Computed values

## BaCa2SeO6 (R-3)
optB88-vdW results
lowest optical phonon at the zone centre (negative if imaginary): 86.47 cm⁻¹

## Co4Ni4AsP3 (I4mm), under 5 GPa pressure
PET-OMAD-S (machine-learned potential) results
lowest optical phonon at the zone centre (negative if imaginary): 67.57 cm⁻¹

## W3Sn (Pm-3n)
HSE06 results
lowest optical phonon at the zone centre (negative if imaginary): 83.55 cm⁻¹

## Sr2GeO4 (I4/mmm), +1% (001) biaxial strain
PBEsol results
lowest optical phonon at the zone centre (negative if imaginary): 122.9 cm⁻¹
mean lattice thermal conductivity at 300 K: 7.030 W/(m K)
lattice thermal conductivity across the c axis at 300 K: 7.128 W/(m K)
lattice thermal conductivity along the c axis at 300 K: 6.836 W/(m K)
mean lattice thermal conductivity at 300 K with a single isotope of each element: 7.061 W/(m K)

## Hf2Si2SeS (P4mm), constrained to the Hf2Ge2SeS lattice
r2SCAN results
lowest optical phonon at the zone centre (negative if imaginary): 86.68 cm⁻¹

## K2NiF4-type Ca2SiO4 (I4/mmm), +1.6% uniaxial deformation along [110]
r2SCAN results
lowest optical phonon at the zone centre (negative if imaginary): 189.1 cm⁻¹
mean electronic relative permittivity: 3.497
long-wavelength refractive index (mean over directions): 1.870
observed: unstrained Ca2SiO4 (β (larnite), P21/c): refractive index 1.715 (at 589 nm)

## TiP-type MoC, under 4 GPa pressure
r2SCAN results
lowest optical phonon at the zone centre (negative if imaginary): 149.8 cm⁻¹

## PtNi5 (Cmmm), constrained to the CoNi5 lattice
PET-OMat-S (machine-learned potential) results
lowest optical phonon at the zone centre (negative if imaginary): 158.5 cm⁻¹

## CsNa2H3 (Immm)
LDA results
lowest optical phonon at the zone centre (negative if imaginary): 82.17 cm⁻¹
mean electronic relative permittivity: 3.498
long-wavelength refractive index (mean over directions): 1.870

## BNbO4 (I-4)
HSEsol results
lowest optical phonon at the zone centre (negative if imaginary): 40.53 cm⁻¹

## cuprite (Cu2O), +3% (110) biaxial strain
PBEsol results
lowest optical phonon at the zone centre (negative if imaginary): 61.30 cm⁻¹

## Cs2CaCd2S4 (C2/m), constrained to the Cs2CaCd2Se4 lattice
PBEsol results
lowest optical phonon at the zone centre (negative if imaginary): 27.49 cm⁻¹
mean electronic relative permittivity: 4.577
long-wavelength refractive index (mean over directions): 2.139